crystal & system & method & result \\
\hline
gaseous Ni(vtms)(CO)2⁻ & doublet, anion of: dicarbonyl(vinyltrimethylsilane)nickel & ωB97X-D3(BJ) & shortest central atom–ligand distance d(Ni–C) 1.769 angstrom; center-to-ligand d_max(Ni–C) 2.021 angstrom; bond angle ∠(C–Ni–C) 116 deg; smallest C-Ni-vtms angle 122 degrees; largest C-Ni-vtms angle 123 degrees \\
gaseous Ni(EtCp)(OH) & name: (ethylcyclopentadienyl)(hydroxo)nickel & ωB97X-D3(BJ) & shortest central atom–ligand distance d(Ni–C) 2.148 angstrom; center-to-ligand d_max(Ni–C) 2.177 angstrom; interatomic distance d(Ni-O) 1.764 angstrom; EtCp-Ni-O angle 164 degrees \\
gaseous Ni(CO)3(NH3)⁻ & doublet, in loosely held pieces, anion of: amminetricarbonylnickel & ωB97X-D3(BJ) & shortest Ni–C distance 1.768 angstrom; interatomic distance d(Ni-N) 3.631 angstrom \\
gaseous Ni(MeCp)F⁺ & doublet, cation of: fluoro(methylcyclopentadienyl)nickel & ωB97X-D3(BJ) & shortest central atom–ligand distance d(Ni–C) 2.093 angstrom; center-to-ligand d_max(Ni–C) 2.157 angstrom; interatomic distance d(Ni-F) 1.709 angstrom; F-Ni-MeCp angle 148 degrees \\
gaseous Ni(allyl)2 & name: bis(allyl)nickel & ωB97X-D3(BJ) & shortest central atom–ligand distance d(Ni–C) 1.975 angstrom; center-to-ligand d_max(Ni–C) 2.004 angstrom; allyl-Ni-allyl angle 180 degrees \\
gaseous Ni(CO)2(thf)⁻ & doublet, in loosely held pieces, anion of: dicarbonyl(tetrahydrofuran)nickel & ωB97X-D3(BJ) & shortest Ni–C distance 1.764 angstrom \\
gaseous Ni(MeCp)H⁻ & doublet, anion of: hydrido(methylcyclopentadienyl)nickel & ωB97X-D3(BJ) & shortest central atom–ligand distance d(Ni–C) 2.137 angstrom; center-to-ligand d_max(Ni–C) 2.568 angstrom; distance between the central Ni atom and a coordinating H atom 1.581 angstrom; H-Ni-MeCp angle 157 degrees \\